Simulation summary

With PBEsol ΔSCF on r²SCAN geometries, we obtain for an As interstitial in ZB gallium arsenide (charge +1, atom: Ga with 3 As at 2.30 to 2.37 Å, 2.3 Å from the defect) (remark: such values missed their lab check, which had only other elements; one k-point can split like atoms by about 0.3 eV) a Ga 2p core-level shift (CLS) referenced to the ideal bulk crystal of 0.41 eV.
Calculations on atomic B adsorbed on Co/Si-terminated CoSi(100) with RPBE//rev-vdW-DF2 (remark: the same calculation in rev-vdW-DF2 missed its lab check) yield a formation energy relative to BH₃(g) and H₂(g) of 0.36 eV.
With ωB97X-D3(BJ), we obtain for the gas-phase ligand exchange RuF5 + Al(CH3)3 → Ru(CH3)F4 + Al(CH3)2F a r(Ru–C) for the bond formed in the first product of 2.02 Å, a MBO of the newly formed Ru–C bond in product 1 of 1.04, a partial atomic charge (Hirshfeld) on Ru in product 1 of 0.89 e, a length of the newly formed Al–F bond in the second product of 1.67 Å, an Al–F Mayer bond order in the second product (new bond) of 1.06 and a Hirshfeld atomic charge of Al in the second reaction product of 0.65 e.
Calculations on the gas-phase dissociative electron attachment e⁻ + SiI(OMe)3 → SiI(OMe)2⁻ + OCH3 with B2GP-PLYP-D3(BJ)//ωB97X-D3(BJ) (remark: not checked against measurements) yield a 0 K thermochemical threshold energy of 2.81 eV.
With scalar-relativistic ωB97M-V, we obtain for an isolated pair of neutral N and Pt atoms (lowest electronic state found, spin-unrestricted) (remark: unlike r2SCAN's) a number of excess majority-spin electrons at a distance of 0.4 Å of 1 and a number of excess majority-spin electrons at a distance of 0.6 Å of 1.
Calculations on a Si atom (bonded to 4 N at 1.69 to 1.77 Å; 5.4 Å into the amorphous Si3N4 from the interface) in a stack of Si3N4 on GaN(1-100) with r²SCAN ΔSCF on HSE06 geometries (remark: atoms' shifts narrowly missed their lab check; one small model of the interface; the frozen core made Si's shifts 12% too large in test molecules) yield a silicon 2p binding energy minus its average over the interior of the amorphous Si₃N₄ layer of 0.05 eV.
Calculations on the reaction [C6H5N]H* + Hf(NMe2)4 → [C6H5N]Hf(NMe2)3* + HNMe2 (Hf(NMe2)4 = tetrakis(dimethylamido)hafnium) at a full inhibitor layer of aniline (bound by aniline + OH* → C6H6N* + H2O; 2.7 per nm²), less one molecule per cell, on amorphous TiO2 with 4.1 OH per nm² (1.46 nm² cell, gas at 10 Pa) with transition-state theory on r²SCAN+rVV10 (remark: not checked against measurements; one patch of a glass that a learned potential made; with estimated vibrations) yield a log10 of the site-normalized net reaction rate in s⁻¹ at 150 °C, with competing channels neglected of -7.1, a log10 of the site-normalized net reaction rate in s⁻¹ at 250 °C, with competing channels neglected of -3.2 and a log10 of the site-normalized net reaction rate in s⁻¹ at 350 °C, with competing channels neglected of -1.7.
With one-shot HSE06 on r²SCAN+rVV10 orbitals and geometries, we obtain for a free-standing (112) film of 8 cation layers cut from tetragonal (P42/nmc) Hf0.5Zr0.5O2 (indexed on a 3.6 × 3.6 × 5.2 Å cell, Hf and Zr in alternate planes, 2×1 cell, bare) (remark: not checked against measurements; it may have no barrier to the lower form; only metastable; the k-mesh can miss a band edge) an average ionization potential of the two surfaces of 7.16 eV, a mean of the top- and bottom-surface EAs of 1.91 eV and a computed E_gap (counting any surface states) of 5.26 eV.
Calculations on an O atom (bonded to 1 Ga and 2 Zn at 1.81 to 1.90 Å) in a-In–Ga–Zn–O with cation ratio In:Ga:Zn = 3:1:2 (defect-free quenched configuration #7) with HSE06 on r²SCAN geometries (remark: such values missed their lab check; a learned potential made the glass) yield a ¹⁷O NMR quadrupolar coupling parameter C_Q of 5.38 MHz.
Calculations on monoclinic HfO₂, space group P21/c, doped with boron (6.25% of cation sites) and containing 1.56% compensating oxygen vacancies (fully relaxed Hf₃₀B₂O₆₃ supercell, one special quasi-random structure) with r²SCAN (remark: not checked against measurements) yield a mean electronic dielectric constant of 4.40.
Calculations on the gas-phase reaction Si(NH2)2(NMe2)2 → Si(NH2)(NMe2)2 + NH2 with ωB97M(2)//PBE0-D3(BJ) (remark: not checked against measurements) yield a ΔH_diss(298 K) of the bond of 473.6 kJ mol⁻¹.
Calculations on a Ga atom (bonded to 4 O at 1.82 to 1.88 Å) in a-In–Ga–Zn–O with cation ratio In:Ga:Zn = 4:2:3 (defect-free quenched configuration #2) with r²SCAN with semicore states (remark: such values missed their lab check; a learned potential made the glass) yield a C_Q (e²qQ/h) of ⁷¹Ga of 22.9 MHz.